{"compound": "RbCuAuCl6", "space_group": "P1", "method": "r2SCAN+rVV10", "effective density of valence states at 300 K [per cm³]": 7.8e+20, "distance to the next valence band of its spin [eV]": 0.27, "distance to the valence top of the other spin [eV]": 0.17}
{"compound": "Rb2Cr2UO10", "space_group": "P-1", "method": "DFT-r2SCAN", "bulk modulus [GPa]": 19}
{"compound": "12L-perovskite Ba4CeIr3O12", "method": "DFT-r2SCAN", "plasma frequency [eV]": 0.94, "rms Fermi velocity [×10⁵ m/s]": 1.25, "resistivity times mean free path [×10⁻¹⁶ Ω m²]": 72.8, "lowest plasma frequency [eV]": 0.89, "highest plasma frequency [eV]": 1.01, "resistivity times mean free path along best axis [×10⁻¹⁶ Ω m²]": 64.5}
{"compound": "Ag2GeTe3", "space_group": "Cc, #9", "method": "r2SCAN+rVV10", "elastic constant (C44) [GPa]": 12.7, "elastic constant (C55) [GPa]": 8.3, "elastic constant (C66) [GPa]": 14.0, "elastic constant (C15) [GPa]": 11.1, "elastic constant (C25) [GPa]": -2.4, "elastic constant (C35) [GPa]": 1.6}
{"compound": "TlHP2O7", "space_group": "P21/c, #14", "method": "DFT-r2SCAN", "electrons per atom (filled shells, Tl 6s)": 0.7, "band centre from the valence band top (filled shells, Tl 6s) [eV]": -6.09, "electrons per atom (filled shells, Tl 6p)": 0.7, "band centre from the valence band top (filled shells, Tl 6p) [eV]": -4.19, "electrons per atom (filled shells, H 1s)": 0.4, "band centre from the valence band top (filled shells, H 1s) [eV]": -7.32}
{"compound": "Ca2NiCu3Sn4", "space_group": "P-4m2, #115", "method": "DFT-r2SCAN", "width of hyperbolic range [eV]": 0.00, "mean interband ε2 from 800 to 2500 nm": 32}
{"compound": "Y6As2P3Te", "space_group": "C2/m, #12", "method": "DFT-r2SCAN", "energy of formation [eV/atom]": -1.83}
{"compound": "ZrTi2", "space_group": "Cmcm", "method": "DFT-r2SCAN", "absorption of a small sphere in water (400 to 700 nm) [μm²/μm³]": 12, "absorption of a small sphere in water (700 to 1350 nm) [μm²/μm³]": 4.0}
{"compound": "C15H18O4S", "space_group": "P-1", "method": "r2SCAN+rVV10", "electron mass (at 7° from b) [m_e]": 15, "electron mass (at 6° from the normal to the bc plane) [m_e]": 35, "electron mass (at 8° from the normal to the ab plane) [m_e]": 47}
{"compound": "BaVMoO6", "space_group": "C2, #5", "method": "r2SCAN+U shifted to the HSE06 gap", "refractive index at long wavelengths": 2.16, "electronic permittivity": 4.65, "refractive index at 589 nm": 2.30, "birefringence at long wavelengths": 0.255, "birefringence at 589 nm": 0.340, "onset of direct absorption at 1 per μm [eV]": 2.65}
{"compound": "Cs3Na2NpCl9", "space_group": "P-3m1", "method": "r2SCAN+U", "energy of formation [eV/atom]": -2.20}
{"compound": "Sc6RuP2", "space_group": "P-62m, #189", "method": "DFT-r2SCAN", "mean Bader charge (Sc) [e]": 1.35, "mean Bader charge (Ru) [e]": -3.63, "mean Bader charge (P) [e]": -2.23}
{"compound": "CsNaB2Cl8", "space_group": "P-3, #147", "method": "r2SCAN+rVV10", "distance to the next valence band [eV]": 0.00}
{"compound": "Y2NiGa3", "space_group": "P3m1, #156", "method": "DFT-r2SCAN", "mean interband ε2 from 800 to 2500 nm": 36}
{"compound": "C4H10N4Na2O7", "space_group": "P-1, #2", "method": "r2SCAN+SOC", "valence spin splitting [meV]": 0.00, "valence spin splitting coefficient α [eV Å]": 0.00, "conduction spin splitting [meV]": 0.00, "conduction spin splitting coefficient α [eV Å]": 0.00}
{"compound": "La6Bi2TeSe3", "space_group": "C2/m", "method": "r2SCAN+rVV10", "remark": "metallic, and in good metals electrons carry most of the heat", "bulk over shear modulus": 1.86, "longitudinal sound speed [km/s]": 3.96, "transverse sound speed [km/s]": 2.22, "mean sound speed [km/s]": 2.47, "Debye temperature [K]": 232, "minimum lattice thermal conductivity [W/(m K)]": 0.47}
{"compound": "YRhPtSi2", "space_group": "I-4m2, #119", "method": "DFT-r2SCAN", "electrons per atom (filled shells, Y 4d)": 2.1, "band centre from the Fermi level (filled shells, Y 4d) [eV]": -3.05, "electrons per atom (filled shells, Rh 4d)": 8.4, "band centre from the Fermi level (filled shells, Rh 4d) [eV]": -3.39, "electrons per atom (filled shells, Pt 5d)": 8.9, "band centre from the Fermi level (filled shells, Pt 5d) [eV]": -4.78}
{"compound": "Fe2CoSi", "space_group": "Pmmm, #47", "method": "DFT-r2SCAN", "mean Bader charge (Fe) [e]": 0.13, "mean Bader charge (Co) [e]": -0.33, "mean Bader charge (Si) [e]": 0.07}
{"compound": "YPdPtAg", "space_group": "Pmmm, #47", "method": "DFT-r2SCAN", "field gradient Vzz (Y) [×10²¹ V/m²]": 2.70, "field gradient's asymmetry (Y)": 0.69, "field gradient Vzz (Pd) [×10²¹ V/m²]": -8.29, "field gradient's asymmetry (Pd)": 0.55, "quadrupole coupling size (Pd) [MHz]": 132, "highest NQR line (Pd) [MHz]": 37.7}
{"compound": "TiNb6Mo2", "space_group": "C2/m, #12", "method": "DFT-r2SCAN", "mean Bader charge (Ti) [e]": 1.06, "mean Bader charge (Nb) [e]": 0.11, "mean Bader charge (Mo) [e]": -0.87}
{"compound": "Ba3Rh2O9", "space_group": "R-3c, #167", "method": "DFT-r2SCAN", "field gradient Vzz (Ba) [×10²¹ V/m²]": -2.22, "field gradient's asymmetry (Ba)": 0.85, "quadrupole coupling size (Ba) [MHz]": 12.7, "highest NQR line (Ba) [MHz]": 7.06, "field gradient Vzz (Rh) [×10²¹ V/m²]": -1.47, "field gradient's asymmetry (Rh)": 0.00}
{"compound": "Pt9Al2Sb", "space_group": "P4/mmm", "method": "DFT-r2SCAN", "mean Bader basin volume (Pt) [Å³]": 17.6, "mean Bader basin volume (Al) [Å³]": 5.2, "mean Bader basin volume (Sb) [Å³]": 14.8}
{"compound": "Ag5SbSe4", "space_group": "Immm, #71", "method": "DFT-r2SCAN", "shear modulus [GPa]": 13.9, "Young's modulus [GPa]": 38.6, "Poisson ratio": 0.39, "density [g/cm³]": 6.85, "hydrostatic bulk modulus [GPa]": 58.3, "universal anisotropy index": 1.3}
{"compound": "Hf2Pd2Cu2InGa", "space_group": "P-4m2, #115", "method": "DFT-r2SCAN", "nearest neighbours (Hf–Cu) [Å]": 2.71, "nearest neighbours (Hf–Pd) [Å]": 2.71, "nearest neighbours (Pd–Ga) [Å]": 2.71, "nearest neighbours (Cu–In) [Å]": 2.81}